DFT results

Within r²SCAN, orthorhombic Mg2Ir2Li3Zn in No. 21 is found to have a mean distance from Li to its 12 nearest neighbours of 2.722 Å.
Within r²SCAN, monoclinic Au4Ag2Li2Cd in No. 12 is found to have a mean distance from Li to its 12 nearest neighbours of 2.873 Å and a mean distance from Cd to its 12 nearest neighbours of 2.926 Å.
Within r²SCAN, orthorhombic Ni7LiCu4 in No. 25 is found to have a mean distance from Li to its 12 nearest neighbours of 2.492 Å.